formula	system	method	remark	log10 of the Eyring rate per bond in s⁻¹ (80 °C, 1 mol/L of etchant)
cleavage of the Si–N bond by aqueous OH⁻ in the SiF$_{3}$-NHSi(CH$_{3}$)$_{3}$ cluster model of SiCN	3 added explicit waters, c(etchant) = 1 mol/L, along the associative path	r2SCAN-D4/SMD//B3LYP-D4	this method missed its lab check; the change with temperature is unreliable; another path, with a much lower barrier, may be taken instead; ωB97M-V's Si-N barriers are far below those from measured etch rates	6.9